With DFT (r2SCAN), we obtain for an unsupported (010) film with a thickness of 0.67 nm, made of nickel silicide (NiSi) in Pnma (4-atomic-layer slab, ordered O adsorption on the top side at a coverage of 3.5 × 10¹⁴ atoms/cm²) (remark: not checked against measurements) an oxygen adsorption energy ΔE<sub>ads</sub> per adatom (referenced to ½ O<sub>2</sub>, negative if favorable, without zero-point correction) of -3.73 eV.
With RPBE on rescaled r²SCAN geometries, we obtain for an unsupported (10-10) film with a thickness of 0.7 nm, made of Ru in P6<sub>3</sub>/mmc (6 atomic layers thick, both surfaces Ru-terminated and cut 0.78 Å above the subsurface layer, top surface covered by an ordered O overlayer of 8.7 atoms nm⁻²) (remark: not checked against measurements) an oxygen adsorption energy ΔE<sub>ads</sub> per adatom (referenced to ½ O<sub>2</sub>, negative if favorable, without zero-point correction) of -2.14 eV.